Calculated properties

Compound	Space group	System	Theory	Remark	Result
AbA/BcB/AbA/BaB-stacked 4L MoSe₂	-	sites lettered from the bottom, anions in capitals	DFT-LDA	not checked against measurements	V_2 − V_1 (mean electrostatic potential at each layer's atoms, layers numbered from the bottom) -49.7 mV; V_3 − V_2 (mean electrostatic potential at each layer's atoms, layers numbered from the bottom) 62.5 mV; V_4 − V_3 (mean electrostatic potential at each layer's atoms, layers numbered from the bottom) -12.7 mV
CH3OH adsorbed on Al/Ni-terminated NiAl(110)	-	-	RPBE//rev-vdW-DF2	the same calculation in rev-vdW-DF2 missed its lab check	adsorption energy, with more negative values meaning stronger binding -0.21 eV; ΔE_form with CH₄, H₂O and H₂ gases as the energy reference 1.08 eV
the asymmetric 24° grain boundary (-2 -8 10 5)/(-11 5 6 3) in hcp Ru	-	-	RPBE	not checked against measurements	grain boundary formation energy 1.85 J m⁻²
free-standing (001) slab of polar orthorhombic (Pca21) ZrO₂ with 12 cation layers	-	polar axis c, with 1 × (F⁻ added on the positive face and O replaced by F on the negative face) per 27 Å² cell	r2SCAN+rVV10	not checked against measurements	(d_1,2 − d_bulk)/d_bulk for cation planes numbered from the +P face -5.3 %; (d_2,3 − d_bulk)/d_bulk for cation planes numbered from the +P face -0.8 %; (d_3,4 − d_bulk)/d_bulk for cation planes numbered from the +P face -0.5 %; (d_4,5 − d_bulk)/d_bulk for cation planes numbered from the +P face -0.1 %; (d_5,6 − d_bulk)/d_bulk for cation planes numbered from the +P face -0.1 %; (d_6,7 − d_bulk)/d_bulk for cation planes numbered from the +P face 0.0 %
displacement of one H₂O from aqueous [In(H₂O)₆]³⁺ by S₂O₃²⁻ to form [In(S₂O₃)(H₂O)₅]⁺	-	ligand, in any protonation state: thiosulfate	ωB97M-V/SMD//B3LYP-D4 with 12 explicit outer waters plus a DLPNO-CCSD(T) correction found without them	the same calculation in ωB97M-V/SMD missed its lab check; the method's mean absolute error on like measurements is 2.3 log units; a structure keeps a stray imaginary mode	binding constant expressed as log10 K at 25 °C 5.9
Rh(111) bearing 1.0 terrace F per nm²	-	etch step *Rh + *F → RhF(g) (the Rh is an adatom, and takes F from the terrace), 0.99 nm² cell	rev-vdW-DF2//r2SCAN+rVV10	not checked against measurements; its electronic state is in doubt; r2SCAN+rVV10's magnetism here may be an artefact; the open-shell product is less sure; the saddle may be that of another motion	overall barrier including desorption (largest rise from any state to a later one) 3.97 eV
amorphous Ga-Zn mixed oxide with a molar Ga-to-Zn ratio of 5:1	-	O atom (bonded to 3 Ga; 2.34 Å from the defect) at an O vacancy (charge +2; the missing O was bonded to 3 Ga and 1 Zn; nearest metals Ga at 2.1 Å, Ga at 2.3 Å, Ga at 2.8 Å, Zn at 2.9 Å and Ga at 3.1 Å)	r2SCAN meta-GGA	not checked against measurements; a learned potential made the glass; includes a lasting rearrangement of the glass; without the cell's charged background, about 0.2 eV higher per unit of positive charge; with the core hole its sign may differ	initial-state O 1s core-level shift (CLS) from the mean O binding energy in the defect-free film 0.82 eV; defect-induced initial-state shift in the O 1s binding energy of the same atom 0.50 eV
AuAl2	Fm-3m	H trapped at a vacancy of Al, H next to 1 Au and 1 Al	r2SCAN meta-GGA	not checked against measurements	Eb of interstitial H to the vacancy (no ZPE, Eb > 0 for attraction) 0.72 eV; E_bind(H_i–vacancy) incl. ZPE (attraction positive) 0.74 eV
gaseous Hf(OMe)3	-	name: trimethoxohafnium	r2SCAN-D4//ωB97X-D3(BJ)	not checked against measurements	vertical ionization potential 6.34 eV; adiabatic IP 5.99 eV; EA_v 0.19 eV; EA_adiab 0.22 eV; anion vertical electron detachment energy (VEDE) 0.26 eV
Si₂ON₂	No. 36	Agᵢ center	r2SCAN with HSE06 band edges	a lower state may be missing; less sure for a partly filled d or f shell; the carriers may be the host's own; the host's gap may be too narrow	(−1/+1) thermodynamic transition level above the valence band edge 4.96 eV; (−1/+1) thermodynamic transition level below the conduction band edge 1.65 eV
wurtzite ZnO	-	Liᵢ center, charge +1, no free-carrier scattering, 1e20 defects/cm³	r2SCAN + T-matrix and Boltzmann transport	this method missed its lab check on dopants that give free carriers; the defect's scattering is probably a little low	mean phonon scattering rate at 1.5 THz due solely to defect-induced IFC changes 1.4 ns⁻¹; mean phonon scattering rate at 2 THz due solely to defect-induced IFC changes 5.5 ns⁻¹; mean phonon scattering rate at 3 THz due solely to defect-induced IFC changes 51 ns⁻¹; mean phonon scattering rate at 4 THz due solely to defect-induced IFC changes 63 ns⁻¹
wurtzite GaN with Li on 2.08% of the cation sites and Hf on 4.17% of the cation sites	-	stress-free, one quasi-random Ga45Hf2LiN48 cell	DFT-LDA	not checked against measurements	low-frequency dielectric constant for E ⊥ c, clamped cell 10.00; ε33^S (static) 11.24
Al₃Ta	No. 139	off-center C_Ta, D022 structure	r2SCAN meta-GGA	not checked against measurements; a host atom left its site as it relaxed	ΔEf relative to the most stable C site (Al-rich limit set by E_f = 0 for a native defect) 0.04 eV; ΔEf relative to the most stable C site (Ta-rich limit set by E_f = 0 for a native defect) 2.52 eV; relative formation energy of C (most stable site = 0) at chemical potentials midway between the two limits 1.28 eV
single Sb atom inserted into an amorphous SiN:H network with 20 at.% H	-	charge +1, Fermi level at mid-gap, mean over cells' lowest sites	r2SCAN meta-GGA	not checked against measurements; the glass is a bond-switching model; the guest binds to a flaw of the glass in some cells	heat of solution relative to bulk Sb 2.53 eV; dissolution energy with respect to a free Sb atom -0.01 eV
hydroxylated α-cristobalite SiO₂(101) (single silanols, 4.9 OH/nm²)	-	Hf atom (in C6H15HfN2; bonded to 2 N and C, and to 2 O of the surface) of the adsorbed product of the step O-Hf(NEtMe)3* → O-Hf(NEtMe)(NMeCHMe)* + HNEtMe (earlier: Hf(NEtMe)4 binds at O-H and loses NEtMe as HNEtMe), coverage 0.61 per nm²	PBEsol ΔSCF on r2SCAN+rVV10 geometries	its lab check passed, but had no case like this; its calibration, in a metal, may not carry over; the product may have lower forms; less sure for a transition metal in a compound	EB(Hf 4f7/2) (adsorbate-free surface E_vac = 0, calibrated to one experimental line) 20.62 eV
3C-SiC	No. 216	Pb_Si center, neutral, 1e20 defects/cm³	r2SCAN + T-matrix and Boltzmann transport	this method missed its lab check	mean phonon scattering rate at 2 THz due solely to defect-induced IFC changes 0.024 ns⁻¹; mean phonon scattering rate at 3 THz due solely to defect-induced IFC changes 0.16 ns⁻¹; mean phonon scattering rate at 4 THz due solely to defect-induced IFC changes 0.77 ns⁻¹; mean phonon scattering rate at 6 THz due solely to defect-induced IFC changes 12 ns⁻¹; mean phonon scattering rate at 8 THz due solely to defect-induced IFC changes 89 ns⁻¹; mean phonon scattering rate at 12 THz due solely to defect-induced IFC changes 31 ns⁻¹
ZrCo₃B₂	No. 191	r2SCAN structure	HSE06 hybrid DFT	the lattice has imaginary phonons at 295 K in one or more functionals	product of bulk resistivity and electron mean free path for current along a, with constant mean free path 28.6 ×10⁻¹⁶ Ω m²; resistivity–mean free path product for transport along c, constant-λ approximation 6.17 ×10⁻¹⁶ Ω m²; resistivity times electron mean free path (same λ for all states, from the directional mean of the conductivity) 12.9 ×10⁻¹⁶ Ω m²
amorphous oxide with a metal composition of In:Ga:Zn = 1:1:4	-	O atom (bonded to 1 In and 3 Zn; 3.66 Å from the defect) at an O vacancy holding one H (charge +1; as H on metal; the missing O was bonded to 1 Ga and 2 Zn; nearest metals Zn at 1.9 Å, Ga at 1.9 Å, Zn at 2.3 Å, Zn at 3.5 Å and In at 3.6 Å)	r2SCAN meta-GGA	such values missed their lab check; a learned potential made the glass; the sign means little, as η is near 1	¹⁷O C_Q 2.41 MHz; EFG asymmetry parameter η 0.98
amorphous HfO₂ network	-	one H2 molecule, at one cell's lowest site, centred 2.14 Å from the nearest atom of the undisturbed glass, closest contact H to O 2.08 Å, at rest	r2SCAN+rVV10	a learned potential made the glass; bonds of the glass change; for the intact gas, which may also react with the glass	net molecular charge (Bader) -0.03 e; molecular bond length 0.750 angstrom; Δr_max of the host atoms 0.63 angstrom; distortion energy of the glass matrix 0.06 eV
SiH4 adsorbed on Ir(111) precovered with 3.1 acac per nm²	-	1.61 nm² cell, acac: acetylacetonate	rev-vdW-DF2	the layer has a lower arrangement that the search missed; the search may have missed a lower arrangement of the layer; a rough estimate, and no saddle	adlayer penetration energy, referenced to the gas-phase molecule 0.22 eV
amorphous oxide with a metal composition of In:Ga:Zn = 10:1:1	-	O atom (bonded to 4 In at 2.18 to 2.36 Å), defect-free, quenched sample 2	HSE06 on r2SCAN geometries	such values missed their lab check; a learned potential made the glass	¹⁷O C_Q -2.56 MHz
amorphous MoO₃ surface bearing 4.1 OH groups per square nanometer, a model of the native oxide on Mo metal	-	reaction O-H* + Hf(NMe2)4 → O-Hf(NMe2)3* + HNMe2 (Hf(NMe2)4 = tetrakis(dimethylamido)hafnium) at a full inhibitor layer of aniline (bound by aniline + OH* → C6H6N* + H2O; 2.7 per nm²), 1.46 nm² cell, gas at 10 Pa	transition-state theory on r2SCAN+rVV10	not checked against measurements; a structure isn't fully relaxed; one patch of a glass that a learned potential made; with estimated vibrations	Arrhenius activation energy for desorption of the gaseous product at 250 °C 0.78 eV; log10(ν_des / s⁻¹) of the gaseous product at 250 °C 18.8; log10 of the first-order rate constant for desorption of the gaseous product in s⁻¹ at 250 °C 11.3
the reaction Co(tmeda)Cl2* → Co(tmeda)Cl* + Cl* on Co/Si-terminated CoSi(100)	-	tmeda: tetramethylethylenediamine	r2SCAN+rVV10//rev-vdW-DF2	this method puts whole depositions too far uphill; the energy of spin polarization is rev-vdW-DF2's; the slab's lower magnetic state isn't used	reaction energy with each species adsorbed separately 0.25 eV
clean Si(111)-2×2 with adatoms	-	gain peak (mostly the symmetric B-H stretch of BH3 bonded to Si) in the infrared difference spectrum (after less before, reacting groups only, field normal to the surface, 20 cm-1 line width) of the step B2H6(g) → BH3* + BH3(g) (at an adatom and the nearest rest atom (bare Si and bare Si)), 1.5 nm² cell	r2SCAN+rVV10	not checked against measurements; this method's intensities are noisy on Si and Ge, and weak ones by twofold or more; the product may have lower forms	increase in IIR per cell, reported as one line of the same peak amplitude 17 km/mol
Pt2Si	I4/mmm	-	rev-vdW-DF2	-	shortest Pt-Pt interatomic distance 2.797 angstrom; shortest Pt-Si interatomic distance 2.483 angstrom
wurtzite AlN	-	Zr_Al center	r2SCAN meta-GGA	-	Bader charge on Zr for defect charge state q = +1 2.31 e; Bader charge on Zr for defect charge state q = 0 1.93 e; Bader charge on Zr for defect charge state q = -1 1.55 e
amorphous form of InGaZnO₄	-	O atom (bonded to 3 In; 3.03 Å from the defect) at interstitial H (charge +1; as a hydroxyl; nearest metals In at 2.5 Å, Ga at 2.5 Å, Zn at 2.5 Å, In at 2.5 Å and In at 3.0 Å)	r2SCAN meta-GGA	such values missed their lab check; a learned potential made the glass	¹⁷O C_Q 5.24 MHz; EFG asymmetry parameter η 0.61
reaction MoCp(CO)2(NO)* → MoCp(CO)(NO)* + CO* on Mo(110) precovered with 1.1 (Cp) per nm²	-	1.75 nm² cell	harmonic transition-state theory on rev-vdW-DF2	this method missed its lab check on clean surfaces' barriers; the barrier may be too high, as the path starts above the reactants' lowest state; may be too fast, as any rise to the separated fragments isn't counted	log₁₀ of the reaction probability per gas-surface collision at 300 °C, without blocking by the layer 0.0
interstitial B in a stack of amorphous HfO2 between TiN(001) electrodes with 5.2 more O per nm²	-	2.4 Å from the electrode's outer plane at interface 1, 8.6×10¹³ per cm²	DFT (PBEsol)	one site in one model	electron transfer to the electrode from the defect (QTAIM/Bader), number of electrons 1.09; boron Bader charge 2.34 e
amorphous oxide with a metal composition of In:Ga:Zn = 1:3:6	-	O atom (bonded to 1 In and 3 Zn; 3.30 Å from the defect) at an O vacancy (charge 0; the missing O was bonded to 2 Ga and 1 Zn; nearest metals Ga at 1.3 Å, Ga at 1.7 Å, Zn at 2.3 Å, Ga at 3.1 Å and Zn at 3.1 Å)	r2SCAN meta-GGA	such values missed their lab check; a learned potential made the glass	¹⁷O C_Q 1.61 MHz; EFG asymmetry parameter η 0.47
wurtzite AlN with Mg on 33.3% of the cation sites and V on 16.7% of the cation sites	-	stress-free, one quasi-random Al24Mg16V8N48 cell	HSE06 hybrid DFT	the same calculation in r2SCAN+rVV10 missed its lab check	ε∞,⊥ 5.17; ion-clamped dielectric constant parallel to c 5.45
HfSi	No. 62	0.2 at.% excess Hf	PBEsol + dilute-defect thermodynamics	the same calculation in r2SCAN missed its lab check on diffusion in compounds; a lower path may exist	effective diffusion activation energy, Hf vacancy mechanism, c direction, 300 °C, including vacancy formation and migration 8.46 eV; Arrhenius activation energy of Dc for the Si antisite-vacancy pair at 300 °C, including defect formation and migration 14.47 eV; Q2V,eff (∥ c, 300 °C), E_f,2V + Em,2V 6.17 eV; effective activation energy of Hf interstitial diffusion along the c axis at 300 °C (formation + migration) 7.33 eV